Simulation summary

When F⁻-induced Si–Si bond scission in the silicon model cluster SiH(OH)<sub>2</sub>–SiH<sub>3</sub> in water (with 3 extra explicit water molecules and 1 M etchant, via an associative route) is calculated with LC-ωPBE-D3(BJ)/SMD//B3LYP-D4 (remark: this method missed its lab check; the change with temperature is unreliable), the log10 of the reaction rate per bond in 1/s from the Eyring equation at 80 °C with 1 M etchant is 1.3.
When the reaction O-H* + O-WF5* → (O)2WF4* + HF (later ligand exchange; following O-H* + WF6 → O-WF5* + HF; the grafted W is bonded to one O of the surface) on amorphous SiO<sub>2</sub> with a surface OH concentration of 4.1 per nm² (slab model with a 1.45 nm² lateral cell) is calculated with transition-state theory on rev-vdW-DF2//r²SCAN+rVV10 (remark: r2SCAN+rVV10 missed its lab check on barriers; one patch of a glass that a learned potential made), the log10[k(100 °C)/s⁻¹] is -1.8, the log10[k(200 °C)/s⁻¹] is 0.8, the log10[k(300 °C)/s⁻¹] is 2.4 and the log10[k(400 °C)/s⁻¹] is 3.6.
When an O atom (neighbours Ga at 2.00 Å (which has 5 O), In at 2.06 Å (4 O), In at 2.27 Å (5 O), In at 2.31 Å (3 O); 2.82 Å from the defect) at an O vacancy holding one H (charge -1; as H on metal; the missing O was bonded to 4 In; nearest metals In at 1.9 Å, In at 2.4 Å, In at 2.7 Å, In at 2.9 Å and In at 3.5 Å) in amorphous indium gallium zinc oxide with an atomic ratio of In:Ga:Zn = 2:1:1 is calculated with LAK on r²SCAN geometries (remark: such values missed their lab check; a learned potential made the glass; it may ionize in a larger cell; metals trap two of the electrons, and in HSE06 such forms are almost never as stable as charge +1), the C_Q(¹⁷O) is -3.40 MHz and the electric field gradient asymmetry parameter is 0.71.
We ran PBEsol + Landauer transport on the metal-to-metal interface of fcc Rh(111) with an interfacial Cl dose of 7.1 × 10¹⁴ at/cm² (from the lower lead upward, close-packed rows aligned, the leads mutually twinned) (remark: the same calculation in r2SCAN missed its lab check on sharp joins of pure metals; an idealized interface) and found that its RA is 0.523 fΩ m², its average probability of electron reflection is 53.1 % and its ballistic Landauer conductance per unit area is 1.016 ×10¹⁵ S/m².
We ran r²SCAN+rVV10 on the reaction O-H* + SiHCl3 → O-SiHCl2* + HCl (first ligand exchange) on hydroxylated alpha-Al<sub>2</sub>O<sub>3</sub> (0001) surface with 15.3 bridging OH groups per square nanometre (slab model with a 1.37 nm² lateral cell) and found that its Si-O bond length of the newly formed bond in the product is 1.59 Å.
We ran HSE06 on r²SCAN geometries on an In atom (neighbours O at 2.08, 2.14, 2.14, 2.18 and 2.24 Å; nearest metal Zn at 2.93 Å; 7.38 Å from the defect) at an O vacancy (charge +1; the missing O was bonded to 1 In and 3 Zn; nearest metals In at 2.2 Å, Zn at 2.4 Å, Zn at 2.5 Å, Zn at 2.6 Å and Zn at 3.3 Å) in a-InZnO (In:Zn = 1:2) (remark: not checked against measurements; a learned potential made the glass; the structure isn't a minimum in HSE06; it may ionize in a larger cell; this method's Ga and In couplings were 30 to 70% too small in two measured radicals; the isotropic part lacks core polarization; this form is never the stable one in HSE06) and found that its isotropic ¹¹⁵In HFCC is 12.1 MHz, its ¹¹⁵In A-tensor principal value (smallest by absolute value) is 11.8 MHz, its intermediate-magnitude principal value of the ¹¹⁵In hyperfine tensor is 11.9 MHz and its ¹¹⁵In HFCC (largest-magnitude principal component) is 12.6 MHz.
We ran ωB97M-V//ωB97X-D3(BJ) on the gas-phase dissociation CHBrI2⁺ (rearranged) → CHI2⁺ + Br (remark: not checked against measurements) and found that its reaction energy for dissociation at 0 K is 1.11 eV.
We ran PBE0-D3(BJ)//ωB97X-D3(BJ) on gaseous AlMe2(iPr) (name: isopropyldimethylaluminium) and found that its vertical ionisation energy (VIE) is 8.60 eV and its first adiabatic ionization energy is 7.73 eV.
We ran r²SCAN-D4//PBE0-D3(BJ) on the gas-phase reaction Si3H8 → SiH(SiH3) + SiH4 (remark: the program warned about an electronic state) and found that its reaction enthalpy ΔH<sub>r</sub> at T = 298 K is 246.2 kJ/mol.
We ran DFT-HSE06 on an interstitial Ti atom in sinoite (Si<sub>2</sub>ON<sub>2</sub>) and found that its shortest Ti–O bond length, q = -3 is 1.93 Å.
When Cu3Au-type TiIr<sub>3</sub> ((110)-oriented single crystal, current in the (110) plane at 90° to [001], completely diffuse boundary scattering at the surfaces) is calculated with r²SCAN + a Boltzmann size-effect model (remark: not checked against measurements; its bulk resistivity comes from a calculation that missed its lab check), the ρ<sub>film</sub> (5 nm, 295 K) is 18.6 μΩ·cm, the ρ<sub>film</sub> (10 nm, 295 K) is 15.7 μΩ·cm and the ρ<sub>film</sub> (20 nm, 295 K) is 14.2 μΩ·cm.
We ran r²SCAN+rVV10 on a t-ZrO<sub>2</sub> (101) slab in vacuum (P42/nmc, 5 cation layers) (indices w.r.t. 3.6×3.6×5.2 Å cell, O swapped for 2 Cl on both sides, 1× per side per 45 Å²) (remark: not checked against measurements) and found that its layer-averaged cation Bader charge (cation layer 1 from the surface, mean of top and bottom) is 2.64 e, its layer-averaged cation Bader charge (cation layer 2 from the surface, mean of top and bottom) is 2.69 e and its layer-averaged cation Bader charge (cation layer 3 from the surface, mean of top and bottom) is 2.69 e.
When an O atom (bonded to 2 Ga and 2 Zn; 2.52 Å from the defect) at interstitial H (charge -1; as H on metal; nearest metals Ga at 1.7 Å, In at 2.3 Å, Ga at 2.5 Å, Ga at 2.6 Å and Zn at 3.1 Å) in a-InGaZnO<sub>4</sub> model prepared by cooling at 270 K/ps is calculated with HSE06 on r²SCAN geometries (remark: such values missed their lab check; a learned potential made the glass; usually not the lowest form at this charge), the C_Q(¹⁷O) is 3.88 MHz.
When the aqueous-phase reaction between HF and SiF<sub>3</sub>(OP(O)(OH)<sub>2</sub>) producing SiF<sub>4</sub> and H<sub>3</sub>PO<sub>4</sub> (1 mol dm⁻³ in pure water, undissociated forms, no explicit solvent) is calculated with ωB97M-V/SMD//B3LYP-D4 (remark: checked against only a few measurements; the continuum hydrates HF too weakly), the reaction free energy at 25 °C is -36.2 kJ/mol and the electronic reaction energy ΔE is -29.7 kJ/mol.
We ran DFT-r2SCAN on an In atom (bonded to 6 O; 3.82 Å from the defect) at interstitial H (charge +1; as a hydroxyl; nearest metals Ga at 2.4 Å, Zn at 2.7 Å, Zn at 2.8 Å, Zn at 2.9 Å and Ga at 3.0 Å) in amorphous indium gallium zinc oxide with an atomic ratio of In:Ga:Zn = 3:1:1 (remark: such values missed their lab check, which had only other elements; a learned potential made the glass) and found that its ¹¹⁵In NQCC (C_Q) is 199 MHz and its electric field gradient asymmetry parameter is 0.52.
We ran B3LYP-D4/C-PCM on the aqueous Si–Ge cleavage reaction between OH⁻ and Si(OSiH<sub>3</sub>)(GeH<sub>3</sub>)<sub>2</sub>-GeH<sub>3</sub> (a molecular model of SiGe with a native oxide overlayer) (with 3 extra explicit water molecules and 1 M etchant, via an associative route) (remark: this method missed its lab check; rough, as its top isn't a saddle; ωB97M-V's barriers for Ge and SiGe are far above those from measured etch rates) and found that its G(top) − G(bottom) at 25 °C for the two points that set the ωB97M-V barrier is 36.2 kJ/mol.
We ran rev-vdW-DF2//r²SCAN+rVV10 on bis(ethylcyclopentadienyl)ruthenium adsorbed on a full inhibitor layer of pyridine (bound by pyridine → C5H4N* + ½ H2; 4.5 per nm²) on bare TiN(100) (1.78 nm² cell) (remark: not checked against measurements) and found that its adsorption energy of the intact molecule, negative when bound is -0.60 eV.
When gaseous TiBr3 (name: titanium tribromide) is calculated with ωB97M-V//ωB97X-D3(BJ) (remark: unsure, as CCSD(T) disagrees), the vertical ionisation energy (VIE) is 9.18 eV.
When the reaction O-H* + AlMe3 → O-AlMe2* + CH4 (AlMe3 = trimethylaluminium) on OH-terminated amorphous HfO<sub>2</sub> (6.7 OH nm⁻²) (surface cell area 1.19 nm², p = 10 Pa) is calculated with transition-state theory on r²SCAN+rVV10 (remark: not checked against measurements; one patch of a glass that a learned potential made), the Arrhenius activation energy for product desorption into the gas phase at 250 °C is 0.11 eV, the log10(A<sub>des</sub> / s⁻¹) for the gaseous product at 250 °C is 12.7 and the common logarithm of k<sub>des</sub> in s⁻¹ for the volatile product at 250 °C is 11.7.
When H at an interstitial site near the interface between (1-100)-oriented 4H-SiC and its SiO<sub>2</sub> overlayer (2.9 Å into the 4H-SiC from interface 1, bonded to 1 C + 1 Si at charge +1, bonded to 3 Si at charge -1) is calculated with DFT-HSE06 (remark: one site in one model; its depth differs with its charge; this method missed its lab check), the E<sub>t</sub> − E<sub>v</sub> (+1/-1), 4H-SiC is 1.90 eV, the +1/-1 transition level below the CBM of 4H-SiC is 1.24 eV, the defect level (+1/-1) above E<sub>V</sub> of a-SiO<sub>2</sub> is 4.05 eV and the (+1/-1) charge transition level below the CBM of amorphous SiO<sub>2</sub> is 3.42 eV.
We ran transition-state theory on PBE0-D3(BJ) on the gas-phase reaction SiH2Br2 + HF → SiH2FBr + HBr (remark: not checked against measurements; the barrier from the reactants' complex may be much higher) and found that its log10(k′/s⁻¹), with k′ the pseudo-first-order rate constant at 100 Pa co-reactant and 200 °C is -7.4, its log10(k′/s⁻¹), with k′ the pseudo-first-order rate constant at 100 Pa co-reactant and 300 °C is -5.5 and its log10(k′/s⁻¹), with k′ the pseudo-first-order rate constant at 100 Pa co-reactant and 400 °C is -4.2.
When the reaction [C5HF6O2]* + Mo(CO)6 → [C5HF6O2]Mo(CO)5* + CO at a full inhibitor layer of hexafluoroacetylacetone (enol) (bound by Hhfac + NH2* → C5HO2F6* + NH3; 1.7 per nm²) on amorphous Si<sub>3</sub>N<sub>4</sub> with 4.3×10¹⁴ cm⁻² NH<sub>2</sub> and 4.3×10¹⁴ cm⁻² NH (surface cell area 1.16 nm², p = 10 Pa) is calculated with transition-state theory on r²SCAN+rVV10 (remark: not checked against measurements; its edge-sharing tetrahedra may be unusually reactive; one patch of a glass that a learned potential made; the slab has a lower form; with estimated vibrations), the common logarithm of the net per-site reaction rate in s⁻¹ at 150 °C, competition from other reactions ignored is -14.3, the common logarithm of the net per-site reaction rate in s⁻¹ at 250 °C, competition from other reactions ignored is -11.7 and the common logarithm of the net per-site reaction rate in s⁻¹ at 350 °C, competition from other reactions ignored is -9.8.
When a neutral Be atom interacting with a neutral Re atom in vacuum (different orbitals for different spins, lowest state found) is calculated with scalar-relativistic r²SCAN, the net unpaired electron count at an internuclear distance of 1 Å is 1, the net unpaired electron count at an internuclear distance of 1.1 Å is 3, the net unpaired electron count at an internuclear distance of 1.2 Å is 3, the net unpaired electron count at an internuclear distance of 1.5 Å is 3, the net unpaired electron count at an internuclear distance of 1.6 Å is 3 and the net unpaired electron count at an internuclear distance of 2 Å is 5.
We ran DFT-HSE06 on V_O near the a-HfO<sub>2</sub>/a-In<sub>3</sub>GaZn<sub>2</sub>O<sub>8</sub> interface (0.5 Å from interface 1 in a-In<sub>3</sub>GaZn<sub>2</sub>O<sub>8</sub>, coordinated by 1 Ga, 1 Hf and 1 Zn) (remark: one site in one model; this method missed its lab check) and found that its isotropic 69Ga hyperfine parameter at the most spin-polarized atom in charge state +1 is 1025.9 MHz.